Formula	System	Functional	Remark	Vertical level above valence band of β-Ga2O3 (charge +1 to +2) [eV]	Relaxation energy after the vertical transition (charge +1 to +2) [eV]	Mass-weighted displacement ΔQ between the charge states (+2/+1) [amu^½ Å]
vacant oxygen site near the boundary between amorphous SiO₂ and the (010) face of β-phase Ga₂O₃	1.5 Å from interface 1 in a-SiO₂, coordinated by 2 Si	HSE06	one site in one model; a metastable level; includes a wider rearrangement of the stack; this method missed its lab check; includes rebonding	0.92	2.04	4.4